compound  space group  system  measured  functional  remark  result
Y3GaO  Pnma  (1 0 0) face  -  the study of a molecule's splitting in DFT (r2SCAN, on a path from the gas that only a learned potential relaxed)  on (100)  r2SCAN E_act for surface dissociation of H2 (gas-phase initial state) 0 eV
Rb2SeCl4  I4/mmm  -  -  r²SCAN  -  shear elastic modulus 7 GPa; elastic modulus (E) 18 GPa
Zn8Ti7SiN16  P1  -  -  GGA-PBEsol  -  volumetric mass density 4.96 g cm⁻³; energy relative to the most stable decomposition products 35 meV/atom
SrYPd2  P4/mmm  -  -  r2SCAN+rVV10  -  formation energy per atom -0.73 eV per atom
Cu15Mg8NiO32  C2/m  -  -  r2SCAN+U  -  formation energy per atom -1.25 eV per atom
Zn5In2Te8  I-4m2  (2 1 1) face  -  r2SCAN+rVV10  perhaps lowered by a distortion  surface energy 0.51 J m⁻²
TbNb2N4  Cmcm  -  -  r²SCAN  -  formation energy per atom -1.47 eV per atom
CuInTe2  I-42d  -  density = 6.1 g/cm³ (chalcopyrite), cohesive energy = 2.78 eV per atom (heat of atomization)  r²SCAN  -  volumetric mass density 5.94 g cm⁻³; energy relative to the most stable decomposition products -34 meV/atom; cohesive energy Ec 3.07 eV per atom
NdVO3  P21/m  -  -  r2SCAN+U  -  OH* binding free energy ΔG_OH -0.87 eV; O₂ evolution overvoltage 1.66 V; Gibbs free energy change for converting adsorbed OH to adsorbed O 0.21 eV; distance of the descriptor ΔG(*O) − ΔG(*OH) from 1.6 eV 1.39 eV
CdAl4P4Se  R3m  -  -  r²SCAN  -  volumetric mass density 3.22 g cm⁻³; energy relative to the most stable decomposition products 32 meV/atom; cohesive energy Ec 3.87 eV per atom
TaFeB  P-62m  -  -  r²SCAN  -  magnetization allowing for noncollinear spins 0.00 T; EFM − E_min (minimum over collinear and non-collinear orders) 124 meV per magnetic atom
AgZn2O(BO3)  P21/c  -  -  HSE  -  computed direct band gap 2.96 eV; computed energy gap including spin-orbit interaction 2.94 eV; volumetric mass density 5.26 g cm⁻³; energy relative to the most stable decomposition products 15 meV/atom
V4C3  Cmmm  -  -  a search for other structures (r2SCAN, from learned potentials' guesses)  -  ΔE from this crystal to the lowest-energy alternative found by structure search -48 meV/atom
ordered In0.25Ga0.75N  Cm  -  -  G0W0 with the Wannier-Mott model (from r2SCAN)  -  lowest zero-momentum exciton energy EX (G0W0/BSE) 2.27 eV
HfW2O8  C2/c  -  -  G0W0 from r2SCAN  -  computed Eg,dir − Eg (G0W0, no excitonic effects) 0.02 eV
SnNbO4  Cm  -  -  HSE  -  formation energy per atom -2.15 eV per atom
dhcp La  P63/mmc  (10-13) surface  -  r²SCAN  perhaps lowered by a distortion  surface energy 0.79 J m⁻²
Rb3CoF6  Fm-3m  -  -  r2SCAN+rVV10  -  average volume per atom 17.1 Å3/atom
WC-type VN  -  (21-30) face  -  r²SCAN  -  surface energy 3.61 J m⁻²
HoZr3Ir2  Fd-3m  -  -  r²SCAN  4f moments left out  net spin moment 0.00 Bohr magnetons per atom
Sr7In3N2  Cmmm  -  -  r²SCAN  -  computed energy gap 0.00 eV
Ba2MnO3  C2/c  (11-1) surface  -  r²SCAN  -  surface energy 0.75 J m⁻²
Mn4Co5Ga  C2/m  (5 1 0) face  -  RPBE  -  RPBE adsorption energy of N -1.21 eV
NaSbI4  P2/c  -  -  r2SCAN+rVV10  -  average volume per atom 39.1 Å3/atom
CdNi2TeO6  R3  -  -  r2SCAN+U  -  volumetric mass density 6.66 g cm⁻³; energy relative to the most stable decomposition products 8 meV/atom
Ca15Bi32GeO64  C2/m  -  -  r2SCAN+rVV10  -  formation energy per atom -1.85 eV per atom
Sr3P4  Fdd2  (0 1 0) face  -  r²SCAN  -  ionization energy 3.35 eV
Cd3BeTe4  I-42m  -  -  HSE  -  computed energy gap 2.07 eV
Zr4AlN2  P63/mmc  (0001) face  -  r²SCAN  -  molecular H2 adsorption energy (DFT, r2SCAN) -0.38 eV
MgSc2O4  Fd-3m  -  -  HSE  -  net spin moment 0.00 Bohr magnetons per atom
AgGaTeSe  Cc  (0 1 0) face  -  r2SCAN+rVV10  -  surface energy 0.41 J m⁻²
YTiSbO6  P312  -  -  r2SCAN+rVV10  -  computed energy gap 3.40 eV